{"compound": "Ni2Ti3V(PO4)6", "space_group": "P1", "method": "r2SCAN+U", "energy above hull [meV/atom]": 19, "density [g/cm³]": 3.38}